Computed values

* LiTlHgF6 (P-31c): DFT-r2SCAN volume 13.9 Å³ per atom
* YAuSe2 (Ima2): DFT-r2SCAN field gradient Vzz (Y) 6.67 ×10²¹ V/m², field gradient's asymmetry (Y) 0.38
* Sc2AuN (Cmcm): DFT-r2SCAN absorption of a small sphere in water (400 to 700 nm) 19 μm²/μm³, absorption of a small sphere in water (700 to 1350 nm) 8.9 μm²/μm³
* CsLiSO3·2H2O (Cm): DFT-r2SCAN electron effective mass 1.20 electron masses
* ScAgAu2 (Pmmn): DFT-r2SCAN mean Bader charge (Sc) 1.70 e, mean Bader charge (Ag) -0.10 e, mean Bader charge (Au) -0.80 e
* Sr5P3 (C2/m): r2SCAN+rVV10 formation energy -1.12 eV per atom
* Ba4Y3F17 (P1): r2SCAN + spin-orbit coupling valence spin splitting 0.00 meV, conduction spin splitting 0.00 meV
* Li2MnP2O7 (P21/c): r2SCAN+U energy above hull 0.0 meV/atom, density 3.03 g/cm³
* YMg11Ag (C2/m): DFT-r2SCAN mean Bader basin volume (Y) 22.7 Å³, mean Bader basin volume (Mg) 14.7 Å³, mean Bader basin volume (Ag) 67.0 Å³
* Nb6Co16Si7 G phase: DFT-r2SCAN field gradient Vzz (Nb) 3.63 ×10²¹ V/m², field gradient's asymmetry (Nb) 0.00, quadrupole coupling size (Nb) 28.1 MHz, highest NQR line (Nb) 4.69 MHz
* Y4C2Te (R-3m): r2SCAN+rVV10 reflectance (450 nm) 35 %, reflectance (550 nm) 34 %, reflectance (633 nm) 35 %, reflectance (650 nm) 35 %
* Y8Si5As (I-4): DFT-r2SCAN field gradient Vzz (As) 7.96 ×10²¹ V/m², field gradient's asymmetry (As) 0.00, quadrupole coupling size (As) 59.8 MHz, highest NQR line (As) 29.9 MHz
* BiIrO4 (P21/c): DFT-HSE06 calculated band gap 0.26 eV
* Ti2RuRh9 (P4/mmm): DFT-r2SCAN plasma frequency 5.17 eV, rms Fermi velocity 4.44 ×10⁵ m/s, resistivity times mean free path 8.91 ×10⁻¹⁶ Ω m², lowest plasma frequency 3.72 eV, highest plasma frequency 5.75 eV, resistivity times mean free path along best axis 7.25 ×10⁻¹⁶ Ω m²
* MgMnScS4 (C2/c): DFT-r2SCAN electrons per atom (filled shells, Mn 3d) 5.2, band centre from the valence band top (filled shells, Mn 3d) -3.08 eV, electrons per atom (filled shells, Sc 3d) 1.6, electrons per atom (filled shells, S 3p) 5.0, band centre from the valence band top (filled shells, S 3p) -2.61 eV
* ScFeGe (P4/nmm): DFT-r2SCAN elastic constant (C11) 167 GPa, elastic constant (C12) 91.0 GPa, elastic constant (C13) 61.3 GPa, elastic constant (C33) 205 GPa, elastic constant (C44) 62.1 GPa, elastic constant (C66) 112 GPa